First-principles data

With r2SCAN on HSE06 geometries, we obtain for La on Zr's site next to Ti on Hf's site in HfZrO4 (Pc) (polar orthorhombic phase, Hf and Zr in alternate (001) planes, charge 0, spin 1/2, about C1 symmetry, nucleus: O with 1 O at 2.13 Å, 1 Hf at 2.14 Å, 2 Zr at 2.17 to 2.22 Å and 1 Ti at 2.59 Å, with the most spin) (remark: a lower, rearranged state exists) a quadrupole coupling eQVzz/h of ¹⁷O of -7.44 MHz and a net spin on the atom (in its Voronoi cell) of 0.492 electrons.

Calculations on the fluorine–zinc complex (F_O–Zn_Al) in α-Al2O3 (R-3c) (charge +1, spin 1/2, about C1 symmetry, nucleus: O with 3 Al at 1.88 to 1.89 Å and 1 Zn at 2.17 Å, 2.57 Å from the atom with the most spin) with r2SCAN on HSE06 geometries yield a quadrupole coupling eQVzz/h of ¹⁷O of 2.73 MHz and a net spin on the atom (in its Voronoi cell) of 0.065 electrons.

With r2SCAN on HSE06 geometries, we obtain for osmium incorporated on the zirconium sublattice (Os_Zr) in monoclinic ZrO2 (charge 0, spin 1, about C1 symmetry, nucleus: O with 1 Os at 2.05 Å and 3 Zr at 2.18 to 2.33 Å, 2.05 Å from the atom with the most spin) a quadrupole coupling eQVzz/h of ¹⁷O of -2.75 MHz and a net spin on the atom (in its Voronoi cell) of 0.095 electrons.

With r2SCAN on HSE06 geometries, we obtain for the lutetium–copper complex (Lu_Hf–Cu_i) in monoclinic HfO2 (charge +1, spin 1/2, about C1 symmetry, nucleus: O with 1 Cu at 1.90 Å, 2 Hf at 2.13 to 2.15 Å and 1 Lu at 2.28 Å, 1.9 Å from the atom with the most spin) a quadrupole coupling eQVzz/h of ¹⁷O of -4.04 MHz and a net spin on the atom (in its Voronoi cell) of 0.105 electrons.